Simulation summary

## ZrGeO4 (I41md, no. 109)
MACE-MPA-0 (machine-learned potential) results
C44: 90.48 GPa
Poisson's ratio (Hill): 0.300
polycrystalline P-wave velocity: 7.283 km/s
isotropic aggregate V_S: 3.892 km/s
Debye temperature Θ_D from the average sound velocity: 572.2 K

## Al2ScYN4 (C2/m, no. 12), +2.4% isotropic strain within the (010) plane
DFT-r2SCAN results
static ε_r: 35.1